Simulation summary

| compound | space group | functional | result |
|---|---|---|---|
| AuGa3Zr4 | Pmm2, #25 | DFT-r2SCAN | ħω_p 3.33 eV; Fermi velocity vF (rms) 3.25 ×10⁵ m/s; ρ0 × λ 15.4 ×10⁻¹⁶ Ω m²; lowest free-carrier plasma energy 1.88 eV; Drude plasma energy (maximum over directions) 4.40 eV; product of resistivity and electron mean free path along the most favourable axis 9.10 ×10⁻¹⁶ Ω m² |
| CuSnTe2 | P2/m, #10 | r2SCAN+rVV10 | mean energy of the filled tellurium 5s states measured from the Fermi level -11.46 eV; number of electrons in occupied 5p states per Te atom 4.4; mean energy of the filled tellurium 5p states measured from the Fermi level -2.95 eV |